{"formula": "α-cristobalite SiO2(101) with 4.9 single silanols per nm²", "case": "reaction O-H* + SiMe3(NMe2) + MeNH2 → O-SiMe3* + HNMe2 + MeNH2 (first ligand exchange), 1.63 nm² cell", "xc": "RPBE//r2SCAN+rVV10", "remark": "not checked against measurements", "co-adsorption energy of both molecules before reaction, negative if bound [eV]": -0.24, "energy change on going from the separated reactants to the separated products [eV]": -0.63, "reaction energy at the most stable site found, from separated reactants to separated products [eV]": -0.68, "energy of reaction from isolated reactants to adsorbed products, before any product desorbs [eV]": -0.38, "total desorption energy for the two gaseous byproducts [eV]": -0.25}